DFT results

NbPd₂ (I4/mmm, No. 139) was studied in vdW-DF, where its DOS near EF (about ±0.2 eV) equals 0.861 states/eV per atom and its Fermi velocity averaged over the Fermi surface equals 2.829 10⁵ m/s.
Within MS-B86bl, Sc₂SnS (R3̄m, No. 166) is found to have a DOS near EF (about ±0.2 eV) of 0.642 states/eV per atom and a Fermi velocity averaged over the Fermi surface of 3.786 10⁵ m/s.
RuSi (P4/nmm, No. 129) was studied in DFT-r2SCAN, where its DOS near EF (about ±0.2 eV) equals 0.467 states/eV per atom, its Fermi velocity averaged over the Fermi surface equals 3.782 10⁵ m/s, its shear modulus (VRH average) equals 85.53 GPa, its Hill Young's modulus EH equals 226.5 GPa, its elastic stiffness c11 equals 295.5 GPa and its elastic stiffness c12 equals 231.5 GPa.
YPt₆Sb (P4/mmm, No. 123) was studied in HISS, where its DOS near EF (about ±0.2 eV) equals 0.228 states/eV per atom.
Within HSEsol, MoZn₃Ga₃ (R3̄m, No. 166) is found to have a DOS near EF (about ±0.2 eV) of 0.333 states/eV per atom.
Within DFT-HSE06, Pt₄Pd₃Al (I4/mmm, No. 139) is found to have a DOS near EF (about ±0.2 eV) of 0.746 states/eV per atom.
PdSiTe (F4̄3m, No. 216) (using the PdGeTe cell parameters) was studied in r²SCAN-L, where its DOS near EF (about ±0.2 eV) equals 0.206 states/eV per atom and its Fermi velocity averaged over the Fermi surface equals 4.710 10⁵ m/s.
PdCo₈ (I4/mmm, No. 139) ((001) biaxial strain, ε = +1%) was studied in optB88-vdW, where its DOS near EF (about ±0.2 eV) equals 1.155 states/eV per atom, its DOS spin polarization near EF equals -74.74 % and its maximum spin magnetic moment on a single atom equals 1.680 μB.
Within DFT-HSE06, CaLu₂SbN (P4/mmm, No. 123) is found to have a DOS near EF (about ±0.2 eV) of 0.633 states/eV per atom.
Within rSCAN, Cu₄PtAl₅ (P4/mmm, No. 123) is found to have a DOS near EF (about ±0.2 eV) of 0.240 states/eV per atom.
Within DFT-HSE06, ZrVC (C2/m) is found to have a DOS near EF (about ±0.2 eV) of 0.413 states/eV per atom.
Within SCAN, Ca₂BiSb₂ (Immm, No. 71) ((100) biaxial strain, ε = -2.4%) is found to have a DOS near EF (about ±0.2 eV) of 0.370 states/eV per atom.